1. alpha-calcium fluoride, point defect S_F: HSE06 hybrid DFT d_min(S–Ca), q = 0 2.59 Å, sulfur displacement from the lattice site in the 0 charge state 0.01 Å, d_min(S–Ca), q = -1 2.49 Å, sulfur displacement from the lattice site in the -1 charge state 0.01 Å